Calculated properties

## Si–N bond cleavage in the silicon oxynitride cluster model Si(OSiH$_{3}$)$_{2}$(NH$_{2}$)-NHSiH$_{3}$ by H$_{2}$F$_{3}$⁻ in aqueous solution, 3 additional explicit H₂O, etchant at 1 mol L⁻¹, associative reaction path
LC-ωPBE-D3(BJ)/SMD//B3LYP-D4 results
remark: this method missed its lab check
relative Gibbs energy of TS4 (Si-N bond breaking, 25 °C, separated reactants set to zero): -27.7 kJ mol⁻¹
Gibbs free energy of the product complex relative to the separated reactants at 25 °C: -89.8 kJ mol⁻¹

## Si-Si bond cleavage in SiH$_{2}$F-SiH$_{3}$ (a cluster model of silicon) by NH$_{2}$O⁻ in aqueous solution, 3 additional explicit H₂O, etchant at 1 mol L⁻¹, associative reaction path
ωB97M-V/C-PCM//B3LYP-D4 results
remark: this method missed its lab check
TS4 Gibbs energy ΔG referenced to the separate reactants at 25 °C (transfer of hydrogen): -20.5 kJ mol⁻¹
Gibbs free energy of the product complex relative to the separated reactants at 25 °C: -155.1 kJ mol⁻¹

## the aqueous cleavage of the Hf-O bond of Hf(OH)3-OHf(OH)3 (a cluster model of HfO2) by H3PO4, 1 further explicit water, etchant at 1 mol/L, a path on which the metal first binds the new group
ωB97M-V/SMD//B3LYP-D4 results
remark: this method missed its lab check; includes the metal's uptake of water; the metal may hold too few waters; forms with a further bridge, which can be much lower, were left out
relative Gibbs energy of TS4 (Hf-O bond breaking, 25 °C, separated reactants set to zero): -69.5 kJ mol⁻¹
Gibbs free energy of the product complex relative to the separated reactants at 25 °C: -73.9 kJ mol⁻¹